Computed values

crystal; symmetry; system; functional; remark; result
Hf4PdGa; P4/mcc; Ag substituting for Pd, 1 in 4; PBEsol; -; density of states within about 0.4 eV of the Fermi level 1.050 states/eV per atom
HfZrAg2; P4mm; (110) surface, 12.1 Å film; v2-sregTM; -; density of states within about 0.2 eV of the Fermi level 0.691 states/eV per atom
Sr2AlNbO6; Fm-3m; Rh substituting for Al, 1 in 4; r2SCAN; -; substitution energy 6.2 eV
Sr3CaHf4O12; Pm; Ta substituting for Hf (site 1 of 2), 1 in 8; PBEsol; -; "theoretical widest gap near the Fermi level 3.852 eV; theoretical gap between filled and empty levels 0.000 eV"
PdCd; P4/mmm; -; r2SCAN; -; "density of states within about 0.2 eV of the Fermi level 0.246 states/eV per atom; mean Fermi velocity 11.23 10⁵ m/s"
ZrRu2Si2; I4/mmm; neutral Si-on-Zr antisite, 25-atom cell; optB88-vdW; -; density of states within about 0.4 eV of the Fermi level 0.469 states/eV per atom
VTi4C2N3; R3m, No. 160; As(N) (site 3 of 3), 1 in every 12 substituted; SOGGA11; -; density of states within about 0.4 eV of the Fermi level 0.387 states/eV per atom
Mg3Ga; Pm-3m, No. 221; -; BEEF-vdW; -; theoretical band gap 0.0 eV
Au15AgIn4; P4/mmm; -; BEEF-vdW; -; density of states within about 0.4 eV of the Fermi level 0.327 states/eV per atom
NbTaN; P21/m, No. 11; (010) surface, t_film = 9.3 Å; optB88-vdW; -; theoretical band gap 0.0 eV
Ru2Y4Mg3; P2/m, No. 10; neutral Ru(Mg) (10-fold site), supercell of 36 atoms; r2SCAN+SOC; -; density of states within about 0.4 eV of the Fermi level 0.730 states/eV per atom
Zn2Au3Ti; P4/mmm, No. 123; (110) surface, t_film = 8.6 Å; r2SCAN; -; theoretical band gap 0.0 eV
TlCaI3; P21/m, No. 11; -; HISS+SOC; -; theoretical band gap 3.8 eV
RhRu4; P-3m1, No. 164; (10-10) surface, t_film = 9.3 Å; HSE06; doubtful: it includes the strain energy of another functional's geometry; surface energy 3.2 J/m²
Nb5S2; P-1, No. 2; -; r2SCAN; -; "lattice constant a 5.571 Å; lattice constant b 5.973 Å; lattice constant c 7.475 Å"
RuCoYGe2; I-4m2, No. 119; (100) surface, t_film = 4.0 Å; MACE-MPA-0 (machine-learned potential); -; surface energy 1.5 J/m²
α-Np; -; (001) surface, t_film = 3.5 Å; r2SCAN+SOC; doubtful: it includes the strain energy of another functional's geometry; surface energy 2.5 J/m²
Sc2MnRh3; Cmmm; (100) surface, 6.5 Å film; MACE-MPA-0 (machine-learned potential); -; surface energy 1.7 J/m²
Al9CuMoW; P312, No. 149; neutral Mo(Al) (site 2 of 4), 36-atom supercell, elemental reference states; HSE06; doubtful: it includes the strain energy of another functional's geometry; formation energy -0.3 eV
CaTl2O4; Cmcm; neutral Ca vacancy, 42-atom cell, from the pure elements; rVV10; doubtful: it includes the strain energy of another functional's geometry; formation energy 9.0 eV
Ru5Ni3; P-6m2; (11-20) surface, 5.3 Å film; r2SCAN; -; density of states within about 0.2 eV of the Fermi level 1.588 states/eV per atom
CuBaSe2; P4/nmm, No. 129; (100) surface, t_film = 9.1 Å; MACE-MPA-0 (machine-learned potential); -; surface energy 0.5 J/m²
ordered In0.6Ga0.4N; R3m, No. 160; neutral Ga(In) (site 2 of 3), 30-atom supercell, elemental reference states; MACE-MPA-0 (machine-learned potential); -; formation energy -1.2 eV
Bi5InLa2; Cmmm, No. 65; Ge(In), 1 in every 4 substituted; HSE06; -; density of states within about 0.4 eV of the Fermi level 0.470 states/eV per atom
BiAlSr2O6; I4/m, No. 87; (100) surface, t_film = 11.1 Å; HISS; -; electron affinity 4.9 eV
MnMg2I6; P-31m, No. 162; free-standing 2D crystal, N = 2 layers; r2SCAN+rVV10; -; electron affinity 3.5 eV
CaY2O2; I4/mmm; -; SevenNet-0 (machine-learned potential); doubtful: it relaxed to a cell whose proportions differ from the given one's by over 8%; bulk modulus 45 GPa
NiTi5Sb3; P63/mcm, No. 193; Zr(Ti) (8-fold site), 1 in every 20 substituted; r2SCAN; -; substitution energy 0.0 eV
Ga2NiRhSr; I-4m2, No. 119; neutral Sr(Rh), 25-atom supercell, elemental reference states; SOGGA; doubtful: it includes the strain energy of another functional's geometry; formation energy 3.2 eV
Pd3Co4FeB8; P1, No. 1; -; PET-OMat-S (machine-learned potential); -; bulk modulus 261 GPa
SnGaMg5; P4/mmm, No. 123; Hg(Ga), 1 in every 8 substituted; vdW-DF2; doubtful: it includes the strain energy of another functional's geometry; substitution energy 0.2 eV
AlAgMg2S4; I-42m, No. 121; (100) surface, t_film = 14.2 Å; HSE12s; -; electron affinity 4.5 eV